Calculated properties

compound	space group	system	measured	method	result
orthorhombic Cs2PtSe2	Immm, #71	-	-	r2SCAN+rVV10	formation energy -1.09 eV/atom
triclinic Ca7MgO16	P1, #1	(100) surface	-	DFT (r2SCAN)	specific surface energy 0.55 J m⁻²
rhombohedral AlAsO3	R-3, #148	(0001) surface	-	r2SCAN+rVV10	E_vac − E_VBM 6.05 eV
SrCu2O2	I41/amd	-	density 5.54 g/cm³ (single crystal, X-ray density, X-ray diffraction)	r2SCAN+rVV10	density 5.70 g/cc; E_hull (compound itself excluded from the hull) 38 meV atom⁻¹; cohesive energy 4.72 eV/atom
rhombohedral SSb2Se2	R-3m, #166	-	-	vdW-DF3-opt2	total magnetic moment per atom 0.00 μB/atom
BaGa2Se4	Cccm	-	-	r2SCAN+rVV10	elongation of the Wulff shape 1.67; equilibrium crystal shape (ECS) flatness 1.04; Wulff area ratio A_{hkl}/A_total for the dominant form 46 %; weighted surface energy of the Wulff shape 0.45 J m⁻²; 5 nm particle formation energy -1.165 eV/atom; degree of sphericity of the equilibrium crystal habit 0.89
orthorhombic IrSr	Cmcm, #63	-	-	r2SCAN+rVV10	shear elastic modulus 26 GPa; elastic modulus (E) 70 GPa
LuPdGa2	Cmcm	-	-	r2SCAN+rVV10	theoretical energy gap 0.00 eV
orthorhombic CuGdIr	Pnma, #62	-	-	DFT (r2SCAN)	density 12.47 g/cc; E_hull (compound itself excluded from the hull) 90 meV atom⁻¹; cohesive energy 5.48 eV/atom; electronic DOS g(E_F) 0.46 per eV per atom
rhombohedral BiCu3Te3	R-3, #148	-	-	r2SCAN+rVV10	atomic volume 24.6 Å^3/atom
orthorhombic Pd2Se3	Pmmn, #59	(001) surface	-	r2SCAN+rVV10	E_vac − E_VBM 4.89 eV
monoclinic CdO32Sr3V12	C2/m, #12	-	-	r2SCAN+U	density 3.76 g/cc; E_hull (compound itself excluded from the hull) 19 meV atom⁻¹